r2SCAN meta-GGA predicts that a sheet of Bi2SeTe2 (two layers, turned 180°, Te over Se) has a computed band gap of 0.82 eV. GGA-PBE gives HgAl2S4 [I-4] a conduction-band effective mass of 0.26 mₑ.